Within r²SCAN, ZrIrSb (F-43m) is found to have a maximum thickness-shear electromechanical coupling coefficient k² of 0.4 %, a largest transverse piezoelectric stress coefficient e31,f of a film clamped in plane of 0.29 C/m2 and a (e31,f²/ε)_max of 0.4 GPa.